Experiment gives Al0.2Ga0.8Sb (alloy, F-43m) a band gap of 0.94 eV (300 K, cast ingot, p-type 8.6e17 to 2.8e18 cm-3, optical). We ran r²SCAN on a (100)-oriented Ga4AlSb5 surface (I-4) (14.5 Å film) and found that its calculated min. direct gap is 0.902 eV. We ran HSE on MgCdHf2Ti2O10 (Cm) and found that its onset of the high-absorption region (α ≥ 10/μm) is 5.069 eV, its R at 589 nm is 11.34 %, its n at 589 nm is 2.015, its imaginary part of the refractive index at 589 nm is 0.000, its n at 193 nm is 2.088 and its imaginary part of the refractive index at 193 nm is 0.677. When the (001) surface of CaMgGe (Pnma) (12.4 Å film) is calculated with GGA-PBEsol, the ionization potential (IP) is 2.6 eV. When an antimony-for-silicon substitution (site 3 of 3) in Ca4Au5Si3 (Cm) (1 in 9) is calculated with OFR2 (remark: doubtful: it includes the strain energy of another functional's geometry), the ΔE_sub is -0.1 eV. We ran HSE12 on the (110) surface of Pt3Ni (Pmmm) (6.6 Å film) (remark: doubtful: it includes the strain energy of another functional's geometry) and found that its surface formation energy is 1.4 J/m². When a (100)-oriented CaY3Zr2N6 surface (C2/m) (7.1 Å film) is calculated with GGA-PBEsol, the near-Fermi-level density of states (DOS, window half-width ≈ 0.2 eV) is 0.165 states/eV per atom. We ran BEEF-vdW on a (100)-oriented UCu2Ge2 surface (I4/mmm) (6.0 Å film) (remark: doubtful: it includes the strain energy of another functional's geometry) and found that its surface formation energy is 1.5 J/m². When a lead-for-tin substitution in Ca5Sn2Sb (Fmmm) (1 in 8) is calculated with rev-vdW-DF2, the near-Fermi-level density of states (DOS, window half-width ≈ 0.4 eV) is 0.345 states/eV per atom. When a tantalum-for-niobium substitution in NbIr (P4/mmm) (1 in 16) is calculated with GGA-PBEsol, the near-Fermi-level density of states (DOS, window half-width ≈ 0.4 eV) is 0.829 states/eV per atom. When undoped CdSnO3 (ilmenite, R-3) is measured, the band gap is 3.07 eV. When an arsenic-for-oxygen substitution in ilmenite-type CdSnO3 (1 in 24) is calculated with HSE, the calculated width of the largest electronic gap close to E_F is 1.313 eV and the calculated energy separation between the highest filled and lowest empty states is 0.000 eV. We ran HSE on the (10-10) surface of Hf2ZnC (P63/mmc) (8.4 Å film) and found that its work function Φ is 3.7 eV. When a film, in (11-20) orientation, of Au2InSn (about 8 Å thick (on the ordered crystal's own axes), with Al for the outermost In) is calculated with DFT-LDA, the near-Fermi-level density of states (DOS, window half-width ≈ 0.2 eV) is 0.297 states/eV per atom. When P substituting for S (site 2 of 2) in In5GaSe4S2 (P3m1) (1 in 6) is calculated with r2SCAN+D3(BJ), the lattice parameter a is 3.946 angstrom, the c is 24.56 angstrom, the avg. dopant–NN distance (3 neighbors) is 2.509 angstrom and the relative variation of the volume per atom is -0.035 %. We ran GGA-PBEsol on IrNi5 (C2/m) and found that its lowest zone-center optical phonon frequency (negative if imaginary) is 146.0 1/cm. When a (11-20)-oriented ZrNbAlC surface (P-6m2) (6.3 Å film) is calculated with DFT-LDA (remark: doubtful: it includes the strain energy of another functional's geometry), the surface formation energy is 2.6 J/m². When Sb substituting for C in trigonal silver fulminate (AgNCO) (R-3) (1 in 6) is calculated with r²SCAN, the calculated width of the largest electronic gap close to E_F is 0.766 eV and the calculated energy separation between the highest filled and lowest empty states is 0.766 eV. We ran SevenNet-l3i5 (machine-learned potential) on SrPd2Ga (P63/mmc) and found that its modulus of rigidity (Hill average) is 20.41 GPa, its modulus of elasticity (Hill average) is 55.07 GPa, its elastic stiffness coefficient c11 is 109.3 GPa, its elastic stiffness coefficient c12 is 63.93 GPa, its elastic stiffness coefficient c13 is 38.65 GPa and its elastic stiffness coefficient c33 is 71.26 GPa. When Cs2CeCl6 (Fm-3m) is calculated with HSE, the calculated bandgap energy is 3.5 eV. When a gold-for-nickel substitution (6-fold site) in LaNiIn (P31m) (1 in 9) is calculated with GGA-PBEsol, the near-Fermi-level density of states (DOS, window half-width ≈ 0.4 eV) is 0.701 states/eV per atom. When the (10-10) surface of Y3PdAl5 (P-62m) (12.1 Å film) is calculated with SOGGA (remark: doubtful: it includes the strain energy of another functional's geometry), the surface formation energy is 1.6 J/m². When a neutral lanthanum interstitial in CaLa2Zn (P4/mmm) (32-atom cell) is calculated with r2SCAN+D3(BJ), the near-Fermi-level density of states (DOS, window half-width ≈ 0.4 eV) is 1.068 states/eV per atom. We ran evGW@r2SCAN on Li9Sb2As (Immm) and found that its calculated bandgap energy is 1.6 eV. We ran PET-OMAD-S (machine-learned potential) on the (11-20) surface of ZrNb3Al2C2 (P3m1) (6.3 Å film) and found that its surface formation energy is 2.5 J/m². We ran MACE-MPA-0 (machine-learned potential) on a neutral selenium vacancy in MgCu2SnSe4 (I-42m) (32-atom cell, from the pure elements) and found that its E_form is 1.4 eV. When Pt3ZnPbSb (Amm2) is calculated with GGA-PBEsol, the atomic volume is 19 A^3/atom. When Ni2CuAl2 (R3m) is calculated with r²SCAN, the ΔE_f is -0.2 eV per atom. When the (10-10) surface of Cr2Al (P-3m1) (7.0 Å film) is calculated with HISS (remark: doubtful: it includes the strain energy of another functional's geometry), the surface formation energy is 3.8 J/m². When a neutral O vacancy (next to 1 Bi, 1 In and 1 Ir) in IrIn2BiO8 (Cmmm) (24-atom cell) is calculated with r2SCAN+D3(BJ) (remark: not the ground state), the total magnetic moment per cell is 4 μB and the largest atomic spin magnetic moment is 0.932 μB. When a (110)-oriented Sc3RuPt2 surface (P4/mmm) (7.0 Å film) is calculated with HSEsol, the calculated bandgap energy is 0.0 eV. When a neutral boron vacancy in BaRh2B2 (I4/mmm) (25-atom cell, from the pure elements) is calculated with GGA-PBEsol, the E_form is 1.8 eV. When a neutral Sn-on-Te antisite (next to 1 Ca, 3 Pb and 2 Sn) in CaPb2SnTe4 (P2/m) (32-atom cell, from the pure elements) is calculated with N12 (remark: doubtful: it includes the strain energy of another functional's geometry), the E_form is 2.2 eV. When Mg2Hg2Te3Se (Pm) is calculated with r²SCAN, the ΔE_f is -0.7 eV per atom.